Formula; Case; Theory; Remark; Thermodynamic threshold (T = 0 K) [eV]
gas-phase dissociative ionization e⁻ + AlMe2(NMe3) → AlMe2⁺ + NMe3 + 2 e⁻; -; B2GP-PLYP-D3(BJ)//ωB97X-D3(BJ); not checked against measurements; 7.11
gas-phase ion-pair formation e⁻ + iPr → CH3CH⁺ (rearranged) + CH3⁻ + e⁻; parent molecule: isopropyl radical; CCSD(T)//ωB97X-D3(BJ); not checked against measurements; 11.49
the gas-phase dissociative ionization e⁻ + InMe2(OSiH3) → InMe(OSiH3) + CH3⁺ + 2 e⁻; -; PBE0-D3(BJ)//ωB97X-D3(BJ); not checked against measurements; 12.53
the gas-phase dissociative ionization e⁻ + Al(OAc)2 → Al(OAc)⁺ + OAc + 2 e⁻; -; CCSD(T)//ωB97X-D3(BJ); not checked against measurements; 11.87
gas-phase dissociative electron attachment e⁻ + SiEt(NMe2) → Si(NMe2)⁻ + C2H5; -; PBE0-D3(BJ)//ωB97X-D3(BJ); "not checked against measurements; a ground state's spin is unsure"; 2.51
the gas-phase ion-pair formation e⁻ + Y(MeCp) → Y⁺ + MeCp⁻ + e⁻; -; PBE0-D3(BJ)//ωB97X-D3(BJ); "not checked against measurements; a ground state's spin is unsure"; 8.59
the gas-phase ion-pair formation e⁻ + MoMeCl3 → MoCl3⁻ + CH3⁺ + e⁻; -; CCSD(T)//ωB97X-D3(BJ); not checked against measurements; 9.57
gas-phase ion-pair formation e⁻ + Zr(OiPr)4 → Zr(OiPr)3⁺ + OiPr⁻ + e⁻; -; ωB97M-V//ωB97X-D3(BJ); not checked against measurements; 8.84